Simulation summary

With r²SCAN-D4/SMD//B3LYP-D4, we obtain for HF2⁻-mediated Al–N bond scission in the AlN model cluster AlF2(H2O)-NHAl(OH)2(H2O) in water (with 3 extra explicit water molecules and 1 M etchant, route where the new group first attaches to the metal) (remark: this method missed its lab check; includes the metal's uptake of water; the metal may hold too few waters; forms with a further bridge, which can be much lower, were left out) a relative Gibbs energy of the pre-reactive complex (25 °C, separated reactants as zero) of -20.5 kJ mol⁻¹, a Gibbs free energy of the first transition state (Al-F bond formation) relative to the separated reactants at 25 °C of -4.6 kJ mol⁻¹, a ΔG of the first intermediate (bond unbroken, new non-aqua ligand on the metal) vs. separated reactants at 25 °C of -47.2 kJ mol⁻¹, a G(TS2) − ΣG(isolated reactants) for the Al–F bond-forming step at 25 °C of -26.7 kJ mol⁻¹, a ΔG(IM2) relative to isolated reactants (bond unbroken, new metal-bound group other than H₂O, T = 25 °C) of -60.4 kJ mol⁻¹ and a free energy at 25 °C of the third activated complex (cleavage of the Al-N bond) with the separated reactants taken as zero of -25.5 kJ mol⁻¹.
With r²SCAN-D4/SMD//B3LYP-D4, we obtain for the SiON wet-etch step in which H2F3⁻ cleaves the Si-N bond of the model cluster Si(OSiH3)2(NH2)-NHSiH3 in water (associative pathway, 3 additional explicit waters, etchant concentration 1 mol/L) (remark: this method missed its lab check) a relative Gibbs energy of the pre-reactive complex (25 °C, separated reactants as zero) of 11.1 kJ mol⁻¹, a Gibbs free energy of the first transition state (Si-F bond formation) relative to the separated reactants at 25 °C of 17.7 kJ mol⁻¹, a Gibbs free energy of the first intermediate (adduct) relative to the separated reactants at 25 °C of -37.5 kJ mol⁻¹, a Gibbs energy ΔG of the 2nd intermediate (addition complex) relative to the infinitely separated reactants at 25 °C of -14.5 kJ mol⁻¹, a ΔG‡ for Si-F bond formation via TS3 measured from the separated reactants at 25 °C of 11.7 kJ mol⁻¹ and a Gibbs free energy change for forming the third intermediate (adduct) from the isolated reactants at 25 °C of -67.4 kJ mol⁻¹.
With LC-ωPBE-D3(BJ)/SMD//B3LYP-D4, we obtain for the aqueous cleavage of the Ti-O bond of Ti(OH)F2-OTi(OH)3 (a cluster model of TiO2) by acid hydrolysis with H3O⁺ (3 further explicit waters, etchant at 1 mol/L, hydrolysis) (remark: this method missed its lab check; includes the metal's uptake of water; the metal may hold too few waters; forms with a further bridge, which can be much lower, were left out) a relative Gibbs energy of the pre-reactive complex (25 °C, separated reactants as zero) of -22.5 kJ mol⁻¹, a ΔGTS relative to the free reactants for Ti–O bond scission at 25 °C of 20.8 kJ mol⁻¹ and a Gibbs free energy change from the separated reactants to the product complex at 25 °C of 8.8 kJ mol⁻¹.
Calculations on the aqueous-phase oxidation of Ge(OH)F2-SiH3 (a model cluster for SiGe) with H2O2 at the Ge-Si bond (1 M etchant, +3 explicit H2O, multi-step oxidation) with r²SCAN-D4/SMD//B3LYP-D4 (remark: this method missed its lab check) yield a relative Gibbs energy of the pre-reactive complex (25 °C, separated reactants as zero) of 13.6 kJ mol⁻¹, a Gibbs energy of the first intermediate relative to the separated reactants (with the bond broken and nothing in its place, 25 °C) of -29.1 kJ/mol, a G(INT2) − G(separated reactants) at 25 °C (bond cleaved, no new bond in its place) of -36.2 kJ mol⁻¹, a Gibbs energy of the third transition state relative to the separated reactants (Si-O forms, Si-O breaks and 2 H transfers, 25 °C) of 14.3 kJ/mol, an I3 Gibbs energy relative to the reactant asymptote, bond broken with nothing substituted in its place, 25 °C of -36.1 kJ mol⁻¹ and a Gibbs free energy of the fourth transition state (2 H transfers) relative to the separated reactants at 25 °C of -38.2 kJ mol⁻¹.
Calculations on the aqueous cleavage of the Si-C bond of SiF3-C2H5 (a cluster model of a low-k film, as made or after a plasma) by acid hydrolysis with H3O⁺ (3 further explicit waters, etchant at 1 mol/L, associative path) with DLPNO-CCSD(T)/CBS//B3LYP-D4 plus ωB97M-V/SMD solvation (remark: this method missed its lab check; probably too high, as the hydronium must stay beside the bond) yield a relative Gibbs energy of the pre-reactive complex (25 °C, separated reactants as zero) of 37.6 kJ mol⁻¹, a ΔGIM relative to the sum of the isolated reactants (adduct intermediate, T = 25 °C) of 73.9 kJ mol⁻¹, a Gibbs energy of the second transition state relative to the separated reactants (Si-O forms, Si-C breaks and 3 H transfers, 25 °C) of 195.4 kJ/mol and a Gibbs free energy change from the separated reactants to the product complex at 25 °C of -31.8 kJ mol⁻¹.
With PBE0-D3(BJ)/SMD//B3LYP-D4, we obtain for the aqueous oxidation of the Si-H bond of SiH2(CH3)-H (a cluster model of hydrogen-rich SiC or SiCO) by H2O2 (microsolvated by 3 additional waters, 1 mol/L etchant, concerted oxidation) (remark: this method missed its lab check) a relative Gibbs energy of the pre-reactive complex (25 °C, separated reactants as zero) of 26.5 kJ mol⁻¹, a ΔG‡ relative to separated reactants (Si-O and H-O forming, Si-H and O-O breaking, 25 °C) of 132.9 kJ mol⁻¹ and a Gibbs free energy change from the separated reactants to the product complex at 25 °C of -403.3 kJ mol⁻¹.
Calculations on the aqueous cleavage of the Si-Si bond of SiF2-Si on an edge of a ten-atom silicon cage capped with H, as on a (100) face (a cluster model of silicon), by HF with H3O⁺ (3 additional explicit water molecules, 1 M preassociated etchant, associative pathway) with r²SCAN-D4/SMD//B3LYP-D4 (remark: this method missed its lab check) yield a relative Gibbs energy of the pre-reactive complex (25 °C, separated reactants as zero) of 38.9 kJ mol⁻¹, a first transition-state free energy with respect to infinitely separated reactants (silicon–fluorine bond formation and hydrogen transfer, 25 °C) of 54.5 kJ mol⁻¹, a Gibbs free energy of the first intermediate (adduct) relative to the separated reactants at 25 °C of 52.0 kJ mol⁻¹, a Gibbs free energy change at 25 °C from the separated reactants to the second intermediate, with the bond broken and a new group bonded to the central atom of 94.6 kJ mol⁻¹, a Gibbs free energy of TS3 (2 H transfers) relative to the separated reactants at 25 °C of 91.7 kJ mol⁻¹ and a Gibbs free energy change from the separated reactants to the product complex at 25 °C of -69.8 kJ mol⁻¹.
With r²SCAN-D4/SMD//B3LYP-D4, we obtain for the aqueous cleavage of the Ge-O bond of Ge(OH)3-OSiH3 (a cluster model of SiGe's oxide) by HF2⁻ (6 further explicit waters, etchant at 1 mol/L, associative path) (remark: this method missed its lab check) a relative Gibbs energy of the pre-reactive complex (25 °C, separated reactants as zero) of 7.5 kJ mol⁻¹, a Gibbs free energy of the first transition state (Ge-F bond formation) relative to the separated reactants at 25 °C of 22.4 kJ mol⁻¹, a ΔGIM relative to the sum of the isolated reactants (adduct intermediate, T = 25 °C) of 5.1 kJ mol⁻¹, a ΔG(separated reactants → TS2) for Ge–O bond cleavage with transfer of hydrogen at 25 °C of 33.9 kJ mol⁻¹ and a Gibbs free energy change from the separated reactants to the product complex at 25 °C of -5.5 kJ mol⁻¹.
Calculations on the aqueous cleavage of the Si-Si bond of SiH(SiH3)2-SiH3 (a cluster model of silicon) by water (1 further explicit water, in pure water, direct path with no adduct) with ωB97M-V/SMD//B3LYP-D4 (remark: this method missed its lab check) yield a relative Gibbs energy of the pre-reactive complex (25 °C, separated reactants as zero) of 19.5 kJ mol⁻¹ and a Gibbs free energy change from the separated reactants to the product complex at 25 °C of -31.5 kJ mol⁻¹.
With PBE0-D3(BJ)/SMD//B3LYP-D4, we obtain for the aqueous cleavage of the Si-H bond of SiF3-H by F⁻ with NH4⁺ (3 further explicit waters, etchant at 1 mol/L, its parts already together, associative path) (remark: this method missed its lab check) a relative Gibbs energy of the pre-reactive complex (25 °C, separated reactants as zero) of 31.5 kJ mol⁻¹, a Gibbs free energy of the first intermediate (adduct) relative to the separated reactants at 25 °C of -26.1 kJ mol⁻¹, a G(TS2) − ΣG(isolated reactants) for the Si–O bond-forming step at 25 °C of -5.7 kJ mol⁻¹, a Gibbs energy ΔG of the 2nd intermediate (addition complex) relative to the infinitely separated reactants at 25 °C of -8.4 kJ mol⁻¹, a Gibbs energy of the third transition state relative to the separated reactants (Si-H breaks and 3 H transfers, 25 °C) of 34.5 kJ/mol and a Gibbs free energy change from the separated reactants to the product complex at 25 °C of -105.7 kJ mol⁻¹.
Calculations on the reaction in which HO2⁻ in water oxidizes the silicon–silicon bond of the Si model cluster SiH(SiH3)2-SiH3 (1 M etchant, +2 explicit H2O, multi-step oxidation) with DLPNO-CCSD(T)/CBS//B3LYP-D4 plus ωB97M-V/SMD solvation (remark: this method missed its lab check) yield a relative Gibbs energy of the pre-reactive complex (25 °C, separated reactants as zero) of 32.3 kJ mol⁻¹, a Gibbs free energy of the first transition state (Si-O bond formation) relative to the separated reactants at 25 °C of 39.0 kJ mol⁻¹, a Gibbs energy of the uncleaved intermediate referenced to infinitely separated reactants at 25 °C of 27.7 kJ mol⁻¹, a ΔG(25 °C) for separated reactants → TS2 (Si–Si and O–O cleavage with Si–O formation and H transfer) of 47.5 kJ mol⁻¹ and a Gibbs free energy change from the separated reactants to the product complex at 25 °C of -486.2 kJ mol⁻¹.
With ωB97M-V/SMD//B3LYP-D4, we obtain for the aqueous cleavage of the Si-Cl bond of SiCl2(OH)-Cl by water (helped by HF) (3 further explicit waters, etchant at 1 mol/L, associative path) (remark: this method missed its lab check) a relative Gibbs energy of the pre-reactive complex (25 °C, separated reactants as zero) of 17.1 kJ mol⁻¹.
Calculations on the aqueous cleavage of the Ge-Ge bond of GeH2-Ge on an edge of a ten-atom cage cut from germanium and capped with H, as on a (100) face (a cluster model of germanium) by HF2⁻ (1 M etchant, +3 explicit H2O, direct reaction, no adduct formed) with PBE0-D3(BJ)/SMD//B3LYP-D4 (remark: this method missed its lab check) yield a relative Gibbs energy of the pre-reactive complex (25 °C, separated reactants as zero) of 25.1 kJ mol⁻¹, a Gibbs free energy of the intermediate (bond cleaved, new group on the central atom) relative to the separated reactants at 25 °C of 131.9 kJ mol⁻¹, a Gibbs energy ΔG of transition state 2 (transfer of hydrogen) relative to the infinitely separated reactants at 25 °C of 140.8 kJ mol⁻¹ and a Gibbs free energy change from the separated reactants to the product complex at 25 °C of 62.9 kJ mol⁻¹.
Calculations on the Ge–Si bond-breaking reaction in the etching of SiGe by aqueous OH⁻ with N(CH3)4⁺, modeled by the Ge(SiH3)3-SiH3 cluster (3 additional explicit water molecules, 1 M preassociated etchant, direct pathway without adduct formation) with ωB97M-V/C-PCM//B3LYP-D4 (remark: this method missed its lab check) yield a relative Gibbs energy of the pre-reactive complex (25 °C, separated reactants as zero) of 39.2 kJ mol⁻¹, a Gibbs free energy of the intermediate (bond cleaved, new group on the central atom) relative to the separated reactants at 25 °C of 107.3 kJ mol⁻¹, a Gibbs energy ΔG of transition state 2 (transfer of hydrogen) relative to the infinitely separated reactants at 25 °C of 125.3 kJ mol⁻¹ and a Gibbs free energy change from the separated reactants to the product complex at 25 °C of 34.1 kJ mol⁻¹.
With PBE0-D3(BJ)/SMD//B3LYP-D4, we obtain for the aqueous cleavage of the Si-N bond of Si(NH2)(OH)2-N(SiH3)2 (a cluster model of silicon nitride) by HF with HCl (3 further explicit waters, etchant at 1 mol/L, its parts already together, associative path) (remark: this method missed its lab check) a relative Gibbs energy of the pre-reactive complex (25 °C, separated reactants as zero) of -31.4 kJ mol⁻¹, a Gibbs free energy of the first transition state (Si-F bond formation) relative to the separated reactants at 25 °C of -5.0 kJ mol⁻¹, a Gibbs free energy of the first intermediate (adduct) relative to the separated reactants at 25 °C of -36.5 kJ mol⁻¹, a Gibbs energy ΔG of transition state 2 (transfer of hydrogen) relative to the infinitely separated reactants at 25 °C of -16.5 kJ mol⁻¹, a Gibbs energy ΔG of the 2nd intermediate (addition complex) relative to the infinitely separated reactants at 25 °C of -45.1 kJ mol⁻¹ and a free energy at 25 °C of the third activated complex (cleavage of the Si-N bond) with the separated reactants taken as zero of -34.7 kJ mol⁻¹.
With PBE0-D3(BJ)/SMD//B3LYP-D4, we obtain for HF2⁻-mediated Sc–O bond scission in the Sc2O3 model cluster Sc(OH)2(H2O)-OSc(OH)2(H2O) in water (with 3 extra explicit water molecules and 1 M etchant, route where the new group first attaches to the metal) (remark: this method missed its lab check; includes the metal's uptake of water; the metal may hold too few waters; forms with a further bridge, which can be much lower, were left out) a relative Gibbs energy of the pre-reactive complex (25 °C, separated reactants as zero) of -60.5 kJ mol⁻¹, a Gibbs free energy of the first transition state (Sc-F bond formation) relative to the separated reactants at 25 °C of -25.0 kJ mol⁻¹ and a free energy at 25 °C of the third activated complex (cleavage of the Sc-O bond) with the separated reactants taken as zero of -70.5 kJ mol⁻¹.
With ωB97M-V/SMD//B3LYP-D4, we obtain for the OH⁻/N(CH3)4⁺-driven aqueous cleavage of the Si-N bond in the SiO_xN_y model cluster Si(OSiH3)(NH2)2-NHSiH3 (3 additional explicit water molecules, 1 M preassociated etchant, associative pathway) (remark: this method missed its lab check) a relative Gibbs energy of the pre-reactive complex (25 °C, separated reactants as zero) of 27.1 kJ mol⁻¹, a Gibbs free energy of the first transition state (Si-O bond formation) relative to the separated reactants at 25 °C of 48.0 kJ mol⁻¹, a Gibbs free energy of the first intermediate (adduct) relative to the separated reactants at 25 °C of 7.6 kJ mol⁻¹, a Gibbs energy ΔG of transition state 2 (transfer of hydrogen) relative to the infinitely separated reactants at 25 °C of 48.0 kJ mol⁻¹, a Gibbs energy ΔG of the 2nd intermediate (addition complex) relative to the infinitely separated reactants at 25 °C of 44.6 kJ mol⁻¹ and a free energy at 25 °C of the third activated complex (cleavage of the Si-N bond) with the separated reactants taken as zero of 49.3 kJ mol⁻¹.
With PBE0-D3(BJ)/SMD//B3LYP-D4, we obtain for hydrolytic cleavage of the silicon–nitrogen bond of the SiCN model compound SiF3-NHSi(CH3)3 facilitated by aqueous H3PO4 (associative pathway, 3 additional explicit waters, etchant concentration 1 mol/L) (remark: this method missed its lab check) a relative Gibbs energy of the pre-reactive complex (25 °C, separated reactants as zero) of 23.7 kJ mol⁻¹, a Gibbs free energy of the first transition state (Si-O bond formation) relative to the separated reactants at 25 °C of 35.8 kJ mol⁻¹, a Gibbs free energy of the first intermediate (adduct) relative to the separated reactants at 25 °C of 23.1 kJ mol⁻¹, a Gibbs energy ΔG of transition state 2 (transfer of hydrogen) relative to the infinitely separated reactants at 25 °C of 20.1 kJ mol⁻¹, a Gibbs energy ΔG of the 2nd intermediate (addition complex) relative to the infinitely separated reactants at 25 °C of -18.6 kJ mol⁻¹ and a ΔG‡ for Si-O bond formation via TS3 measured from the separated reactants at 25 °C of 3.8 kJ mol⁻¹.
With ωB97M-V/SMD//B3LYP-D4, we obtain for the combined attack of HF and H3O⁺ on a GaF2(H2O)-OGa(OH)2(H2O) cluster representing Ga2O3 with Ga–O bond rupture in aqueous medium (with 3 extra waters treated explicitly, 1 mol L⁻¹ preassembled etchant, metal first coordinates the incoming group) (remark: this method missed its lab check; includes the metal's uptake of water; the metal may hold too few waters; forms with a further bridge, which can be much lower, were left out) a relative Gibbs energy of the pre-reactive complex (25 °C, separated reactants as zero) of -65.6 kJ mol⁻¹, a first transition-state free energy with respect to infinitely separated reactants (gallium–fluorine bond formation and hydrogen transfer, 25 °C) of -50.5 kJ mol⁻¹, a ΔG of the first intermediate (bond unbroken, new non-aqua ligand on the metal) vs. separated reactants at 25 °C of -83.9 kJ mol⁻¹, a Gibbs energy ΔG of transition state 2 (transfer of hydrogen) relative to the infinitely separated reactants at 25 °C of -37.7 kJ mol⁻¹, a ΔG(IM2) relative to isolated reactants (bond unbroken, new metal-bound group other than H₂O, T = 25 °C) of -42.3 kJ mol⁻¹ and a relative Gibbs energy of TS3 (Ga-O scission and H transfer, 25 °C, separated reactants = 0) of -36.1 kJ mol⁻¹.
Calculations on OH⁻-mediated Si–O bond scission in the SiO2 model cluster SiF3-OSi(OH)3 in water (no further explicit waters, etchant at 1 mol/L, associative path) with r²SCAN-D4/SMD//B3LYP-D4 (remark: this method missed its lab check; with so few waters the separated reactants lie too high, so the etchant seems too reactive) yield a relative Gibbs energy of the pre-reactive complex (25 °C, separated reactants as zero) of -70.1 kJ mol⁻¹, a first transition-state free energy with respect to infinitely separated reactants (silicon–oxygen bond formation and hydrogen transfer, 25 °C) of -64.5 kJ mol⁻¹, a ΔGIM relative to the sum of the isolated reactants (adduct intermediate, T = 25 °C) of -136.8 kJ mol⁻¹, a ΔG(separated reactants → TS2) for Si–O bond cleavage with transfer of hydrogen at 25 °C of -54.3 kJ mol⁻¹ and a Gibbs free energy change from the separated reactants to the product complex at 25 °C of -101.0 kJ mol⁻¹.
Calculations on Ge–Si bond oxidation by aqueous H2O2/NH3 in the Ge(OH)3-SiH3 cluster model of SiGe (3 extra explicit H2O, preassociated etchant at 1 mol/L, multistep oxidation) with LC-ωPBE-D3(BJ)/SMD//B3LYP-D4 (remark: this method missed its lab check) yield a relative Gibbs energy of the pre-reactive complex (25 °C, separated reactants as zero) of 21.6 kJ mol⁻¹, a Gibbs free energy of the first transition state (Si-O bond formation) relative to the separated reactants at 25 °C of 47.1 kJ mol⁻¹, a Gibbs energy at 25 °C of intermediate 1 (bond not yet cleaved) with respect to the infinitely separated reactants of 51.2 kJ mol⁻¹, a G(INT2) − G(separated reactants) at 25 °C (bond cleaved, no new bond in its place) of 5.0 kJ mol⁻¹, a Gibbs energy of the third transition state relative to the separated reactants (Ge-O forms, O-O breaks and 2 H transfers, 25 °C) of 74.6 kJ/mol and a Gibbs free energy change from the separated reactants to the product complex at 25 °C of -432.1 kJ mol⁻¹.
With PBE0-D3(BJ)/SMD//B3LYP-D4, we obtain for Ge-Ge bond cleavage in Ge(GeH3)(OH)2-GeH3 (a cluster model of germanium) by OH⁻ in aqueous solution (associative pathway, 4 additional explicit waters, etchant concentration 1 mol/L) (remark: this method missed its lab check) a relative Gibbs energy of the pre-reactive complex (25 °C, separated reactants as zero) of 0.3 kJ mol⁻¹, a first transition-state free energy with respect to infinitely separated reactants (germanium–oxygen bond formation and hydrogen transfer, 25 °C) of 31.2 kJ mol⁻¹, a Gibbs free energy of the first intermediate (adduct) relative to the separated reactants at 25 °C of 30.2 kJ mol⁻¹, a relative Gibbs energy of TS2 (Ge-Ge cleavage, 25 °C, separated reactants = 0) of 59.3 kJ mol⁻¹, a Gibbs free energy change at 25 °C from the separated reactants to the second intermediate, with the bond broken and a new group bonded to the central atom of 48.5 kJ mol⁻¹ and a ΔG(separated reactants → H-transfer TS3) at 25 °C of 67.0 kJ mol⁻¹.
With ωB97M-V/C-PCM//B3LYP-D4, we obtain for the combined attack of HF and H3O⁺ on a Sn(OH)3-OSn(OH)3 cluster representing SnO2 with Sn–O bond rupture in aqueous medium (with 3 extra waters treated explicitly, 1 mol L⁻¹ preassembled etchant, metal first coordinates the incoming group) (remark: this method missed its lab check; includes the metal's uptake of water; the metal may hold too few waters; forms with a further bridge, which can be much lower, were left out) a relative Gibbs energy of the pre-reactive complex (25 °C, separated reactants as zero) of -121.1 kJ mol⁻¹, a ΔG(separated reactants → TS1) for Sn-F formation with 2 H transfers at 25 °C of -85.7 kJ mol⁻¹ and a Gibbs free energy change from the separated reactants to the product complex at 25 °C of -146.3 kJ mol⁻¹.
With ωB97M-V/C-PCM//B3LYP-D4, we obtain for the aqueous cleavage of the Al-O bond of [Al(OH)3-OSi(OH)3]⁻ (a cluster model of a silicate of Al) by HF with H3O⁺ (with 3 extra waters treated explicitly, 1 mol L⁻¹ preassembled etchant, metal first coordinates the incoming group) (remark: this method missed its lab check; includes the metal's uptake of water; the metal may hold too few waters; forms with a further bridge, which can be much lower, were left out) a relative Gibbs energy of the pre-reactive complex (25 °C, separated reactants as zero) of -75.4 kJ mol⁻¹.